Formula, Symmetry, Theory, Remark, net magnetization [μ_B/atom]
Sr₃RuO₅, Pcca, DFT-r2SCAN, the magnetic order is undecided, 0.2
CrP₂N₄, P2/c, r²SCAN+rVV10, -, 0.2
BaBi₃, C2/m, r²SCAN+rVV10, -, 0.0
Ca₃Ru₄Ge₄, I4̄3m, DFT-r2SCAN, -, 0.0
Fe₁₆Al₆GeO₃₂, P1, DFT-r2SCAN, -, 1.2
Ta₃Mo₁₂Co, Pm3̄m, DFT-r2SCAN, -, 0.0
MgNb3Fe8, P3m1, DFT-r2SCAN, the magnetic order is undecided, 1.3
Ba₂Ti₃V₂O₉, Amm2, r²SCAN+U, the magnetic order is undecided, 0.1
CaFe₁₅As₃₂, C2/m, DFT-r2SCAN, the magnetic order is undecided, 0.2
Ti3OsIr, C2/m, DFT-PBEsol, -, 0.0
CaVC, P1, DFT-r2SCAN, the magnetic order is undecided, 0.0
NiNb₂N₄, Immm, DFT-r2SCAN, -, 0.0
BeCN2, I-4m2, DFT-r2SCAN, -, 0.0
TiP, F-43m, DFT-r2SCAN, -, 0.0
ZnHfN, Pmm2, DFT-r2SCAN, -, 0.0
MgCd₂FeSn₂O₈, Pmc2₁, r²SCAN+U, -, 0.0
VCrCo₂Si₂, Pmn2₁, DFT-r2SCAN, -, 0.0
La₅AsP₃, Cm, DFT-HSE06, -, 0.0
BiCu3SnS4, P1, r²SCAN+rVV10, -, 0.0
BaCrMoTe4, Pmma, DFT-r2SCAN, the magnetic order is undecided, 0.9
NaMnGe, P4/nmm, DFT-r2SCAN, -, 1.3
B6Sb, P-3m1, r²SCAN+rVV10, -, 0.0
ScCr₂Co, Pmma, DFT-r2SCAN, -, 0.1
YMn2Fe2Al8, Fmmm, DFT-r2SCAN, -, 0.7